- Ba2ZrTiN4 in #99: DFT-r2SCAN (remark: signs depend on the cell's orientation) SHG coefficient d33 -20.7 pm/V, SHG coefficient d31 -18.9 pm/V
- Zn2TeSe in #115: DFT-r2SCAN (remark: signs depend on the cell's orientation) SHG coefficient d31 34.6 pm/V
- C10H10LiNO3 in #5: DFT-r2SCAN (remark: signs depend on the cell's orientation) SHG coefficient d22 -3.05 pm/V, SHG coefficient d23 -2.08 pm/V, SHG coefficient d14 -1.37 pm/V, SHG coefficient d16 -1.32 pm/V
- AgBC4N4 in #215: DFT-r2SCAN (remark: signs depend on the cell's orientation) SHG coefficient d14 -5.51 pm/V
- GaPSe2S2 in #1: DFT-r2SCAN (remark: signs depend on the cell's orientation) SHG coefficient d14 31.4 pm/V, SHG coefficient d31 -19.9 pm/V, SHG coefficient d11 15.6 pm/V, SHG coefficient d32 14.4 pm/V, SHG coefficient d13 12.2 pm/V, SHG coefficient d16 -5.65 pm/V
- monoclinic Ga2S3 in #9: DFT-r2SCAN (remark: signs depend on the cell's orientation) SHG coefficient d33 -18.6 pm/V, SHG coefficient d31 8.02 pm/V, SHG coefficient d32 5.81 pm/V, SHG coefficient d13 -1.82 pm/V, SHG coefficient d11 0.16 pm/V, SHG coefficient d12 -0.03 pm/V
- Na3Sr3GaP4 in P63mc: DFT-r2SCAN (remark: signs depend on the cell's orientation) SHG coefficient d33 19.9 pm/V, SHG coefficient d31 -12.9 pm/V
- Ag2WSe4 in I-42m: DFT-r2SCAN (remark: signs depend on the cell's orientation) SHG coefficient d14 43.5 pm/V